Crystal; Symmetry; Theory; Calculated bandgap energy [eV]
Rb2K2HgSb2; R-3m; DFT-HSE06; 1.5